DFT results

Task: estimate the r²SCAN result for interstitial O in Zr5Sb4 (P63/mcm).
Answer: binding energy of a single interstitial O atom 2.93 eV, ΔV_rel(O_i) 17.1 Å^3 and change in total cell magnetisation on addition of one oxygen atom 0.00 μ_B

Q: What does r²SCAN give for an O interstitial in barium lanthanum iron oxide (Ba₂LaFe₃O₈) (P4/mmm)?
A: The binding energy of a single interstitial O atom is 1.01 eV, the ΔV_rel(O_i) is -2.1 Å^3, the change in total cell magnetisation on addition of one oxygen atom is 0.00 μ_B and the magnitude of the relaxation volume of a single O interstitial is 2.1 Å^3.